DFT (r2SCAN) predicts that orthorhombic ordered Cs₂AuAs₀.₅P₀.₅ [Amm2] (uniaxial ε_[100] = -2.4%, ε⊥ = 0) has a direction-averaged hole mass mh (harmonic mean) of 0.913 m_e, a strain energy per atom of 1.787 meV per atom and a σ (uniaxial, tension positive) of -0.612 GPa.